Simulation summary

Q: What does DFT-r2SCAN give for Cu at the Ir/α-Al₂O₃ coincidence phase boundary, (111) plane of Ir against the Al-terminated (0001) plane of α-Al₂O₃ (most energetically favourable site, 1 impurity atom per 0.77 nm², cell matching 3:1, misorientation 30°, strain on Al₂O₃ -1.1%/-1.1%) (remark: an idealized interface, with no sites tried inside the Al2O3)?
A: The r_min(Cu–Ir) measured from the solute is 2.65 Å, the Cu solute charge from Bader analysis is 0.43 e and the copper solute atomic volume from Voronoi analysis is 13.8 Å3.